Fe$_{2}$Pt$_{6}$CuAg (Cm); PET-OMat-S (machine-learned potential); cell volume per atom 15 Å3/atom